Within scalar-relativistic r2SCAN, a free pair of neutral nickel and gallium atoms (lowest electronic state found, head-on collision, vs. center-of-mass energy) (remark: not checked against measurements) is found to have an internuclear separation at closest approach for E = 1000 eV of 0.546 angstrom and an internuclear separation at closest approach for E = 3000 eV of 0.3862 angstrom.
a free pair of neutral phosphorus and argon atoms (lowest electronic state found, head-on collision, vs. center-of-mass energy) was studied in scalar-relativistic ωB97M-V (remark: not checked against measurements), where its internuclear separation at closest approach for E = 1000 eV equals 0.4337 angstrom and its internuclear separation at closest approach for E = 3000 eV equals 0.2697 angstrom.
an isolated pair of neutral Ca and Sn atoms (lowest electronic state found, head-on collision, by centre-of-mass energy) was studied in scalar-relativistic CCSD(T) (remark: not checked against measurements), where its internuclear separation at closest approach for E = 1 eV equals 2.317 angstrom, its internuclear separation at closest approach for E = 3 eV equals 2.124 angstrom, its internuclear separation at closest approach for E = 10 eV equals 1.768 angstrom, its internuclear separation at closest approach for E = 30 eV equals 1.456 angstrom, its internuclear separation at closest approach for E = 100 eV equals 1.131 angstrom and its internuclear separation at closest approach for E = 300 eV equals 0.847 angstrom.
a free pair of neutral copper and lutetium atoms (lowest electronic state found, head-on collision, vs. center-of-mass energy) was studied in scalar-relativistic Hartree-Fock (remark: not checked against measurements), where its internuclear separation at closest approach for E = 3 eV equals 1.947 angstrom, its internuclear separation at closest approach for E = 10 eV equals 1.602 angstrom, its internuclear separation at closest approach for E = 30 eV equals 1.333 angstrom, its internuclear separation at closest approach for E = 100 eV equals 1.071 angstrom, its internuclear separation at closest approach for E = 300 eV equals 0.851 angstrom and its internuclear separation at closest approach for E = 1000 eV equals 0.644 angstrom.
a free pair of neutral nitrogen and sodium atoms (lowest electronic state found, head-on collision, vs. center-of-mass energy) was studied in scalar-relativistic CCSD(T) (remark: not checked against measurements), where its internuclear separation at closest approach for E = 1000 eV equals 0.2772 angstrom and its internuclear separation at closest approach for E = 3000 eV equals 0.1524 angstrom.
Within scalar-relativistic MP2, a free pair of neutral selenium and hafnium atoms (lowest electronic state found, head-on collision, vs. center-of-mass energy) (remark: not checked against measurements; lacks spin-orbit coupling, which matters here; less sure, as one determinant describes the pair poorly) is found to have an internuclear separation at closest approach for E = 100 eV of 1.145 angstrom.
Within scalar-relativistic ωB97M-V, a free pair of neutral carbon and copper atoms (lowest electronic state found, head-on collision, vs. center-of-mass energy) (remark: not checked against measurements) is found to have an internuclear separation at closest approach for E = 1 eV of 1.347 angstrom, an internuclear separation at closest approach for E = 3 eV of 1.270 angstrom, an internuclear separation at closest approach for E = 10 eV of 1.117 angstrom, an internuclear separation at closest approach for E = 30 eV of 0.924 angstrom, an internuclear separation at closest approach for E = 100 eV of 0.704 angstrom and an internuclear separation at closest approach for E = 300 eV of 0.528 angstrom.
Within scalar-relativistic MP2, an isolated pair of neutral Na and Mo atoms (lowest electronic state found, head-on collision, by centre-of-mass energy) (remark: not checked against measurements; less sure, as one determinant describes the pair poorly) is found to have an internuclear separation at closest approach for E = 1 eV of 2.161 angstrom and an internuclear separation at closest approach for E = 3 eV of 1.901 angstrom.